Simulation summary

Al2PAs (P-4m2, tetragonal) was studied in PBEsol, where its Hill-averaged shear modulus G_H equals 42.52 GPa, its Hill Young's modulus E_H equals 108.2 GPa, its second-order elastic constant C11 equals 144.9 GPa, its second-order elastic constant C12 equals 33.52 GPa and its second-order elastic constant C13 equals 60.15 GPa.
Within SevenNet-l3i5 (machine-learned potential), HfSi4C5 (I-4) is found to have a lowest zone-center optical phonon frequency (negative if imaginary) of 154.5 cm^-1.
ScAlN2 (P3m1) was studied in PBE0, where its computed VBM–CBM gap equals 5.07 eV.
Within PBEsol, In2GaAlN4 (Cm, monoclinic) ((001) biaxial strain, ε = +1.6%) is found to have a m_e* of 0.10 m_0.